Computed values

Within DFT (LDA), Ni6Al5In4 (R3) (remark: doubtful: it includes the strain energy of another functional's geometry) is found to have a mixing energy relative to Ni2In3 and Ni2Al3 in the P-3m1 structure of 38.20 meV per atom.